When F at the O position complexed with N at the O position in cubic In2O3 (charge +1, spin 1/2, about C1 symmetry, nucleus: In with 1 N at 2.11 Å, 4 O at 2.16 to 2.19 Å and 1 F at 2.28 Å, 2.11 Å from the atom with the most spin) is calculated with r2SCAN on HSE06 geometries (remark: the isotropic part lacks core polarization), the isotropic part of the ¹¹⁵In hyperfine interaction is -232 MHz and the ¹¹⁵In dipolar hyperfine coupling T (A∥ = A_iso + 2T) is -4.00 MHz.
We ran DD-PBE0 on HSE06 geometries on a Zn vacancy defect in indium gallium zinc oxide (InGaZnO4) in P2/m, No. 10 (Ga and Zn ordered in rows, charge -1, spin 1/2, about Cs symmetry, nucleus: In with 6 O at 2.14 to 2.21 Å, 3.98 Å from the atom with the most spin) (remark: this charge is never the stable one; the isotropic part lacks core polarization) and found that its isotropic part of the ¹¹⁵In hyperfine interaction is -13.5 MHz and its ¹¹⁵In dipolar hyperfine coupling T (A∥ = A_iso + 2T) is -0.23 MHz.